Within AM05, a neutral Cu-site vacancy (VCu) in CuLi₃Cl₄ in #160 (cell size N_atoms = 32) (remark: doubtful: the moment doesn't fit the electron count, so bands are partly filled on this k-mesh) is found to have a net spin moment of the cell of 0.824 μB and a largest spin moment on one atom of 0.199 μB. Within r²SCAN, a neutral N-site vacancy (VN) (site 6 of 8) in Al₆InScN₈ in #156 (cell size N_atoms = 64) (remark: doubtful) is found to have a net spin moment of the cell of 0.250 μB and a largest spin moment on one atom of 0.015 μB. In on the Ge site (InGe) in AlYGeO₅ in #55 (1/4 substitution) was studied in PBEsol, where its net spin moment of the cell equals 1 μB and its largest spin moment on one atom equals 0.129 μB. Within LDA, a neutral Cl-on-N antisite in MnN2Cl2 in C2/m (35-atom cell) (remark: not the ground state) is found to have a net spin moment of the cell of 37 μB and a largest spin moment on one atom of 4.521 μB. Cu on the Al site (CuAl) in α-silver aluminate (1/7 substitution) was studied in WC, where its net spin moment of the cell equals 2 μB and its largest spin moment on one atom equals 0.855 μB. Sb on the Te site (SbTe) in Cs₂TeOF₄ in #63 (1/4 substitution) was studied in r²SCAN+D3(BJ)-ATM, where its net spin moment of the cell equals 1 μB and its largest spin moment on one atom equals 0.123 μB. Within HLE16, Al on the C site (AlC) in RhBa₃C₃N₃ in #176 (1/12 substitution) (remark: doubtful) is found to have a net spin moment of the cell of 1.002 μB. Within r²SCAN, C on the N site (CN) (site 2 of 4) in Al₂Ga₃ScN₆ in #146 (1/24 substitution) is found to have a net spin moment of the cell of 1 μB and a largest spin moment on one atom of 0.387 μB. O on the N site (ON) (site 2 of 4) in SnSi₂N₄ in #9 (1/16 substitution) was studied in PBEsol, where its net spin moment of the cell equals 0.943 μB and its largest spin moment on one atom equals 0.258 μB. Within optB88-vdW, Mn on the Rh site (MnRh) in RhKSe₂ in #160 (14.3% Mn-doped) is found to have a net spin moment of the cell of 4 μB and a largest spin moment on one atom of 3.783 μB. Ta on the Lu site (TaLu) in lutetium pyrosilicate (Lu₂Si₂O₇) in #12 (12.5% Ta-doped) was studied in mBEEF, where its net spin moment of the cell equals 2 μB and its largest spin moment on one atom equals 1.448 μB. Within vdW-DF-cx, As substituting for S in Ga2S2Te in I41md (1 in 12) (remark: doubtful) is found to have a net spin moment of the cell of 0.270 μB and a largest spin moment on one atom of 0.091 μB. Within r²SCAN, a neutral I vacancy (site 2 of 2) in RbAuI4O12 in C2 (36-atom cell) is found to have a net spin moment of the cell of 1 μB. Within PBEsol, a neutral Cd antisite on the Sb site (CdSb) in CdRaSbF in #129 (cell size N_atoms = 32) (remark: doubtful: the moment doesn't fit the electron count, so bands are partly filled on this k-mesh) is found to have a net spin moment of the cell of 0.504 μB and a largest spin moment on one atom of 0.075 μB. Ti₃Tl₃Cs₆Br₁₆Cl₂ in #107 (distant dopant pair) was studied in PBEsol, where its net spin moment of the cell equals 3 μB, its largest spin moment on one atom equals 0.881 μB and its interaction energy of the pair (negative for attraction) equals -0.004 eV. Within r²SCAN, Mg on the W site (MgW) in tetragonal barium tungstate (12.5% Mg-doped) is found to have a net spin moment of the cell of 4 μB and a largest spin moment on one atom of 0.834 μB.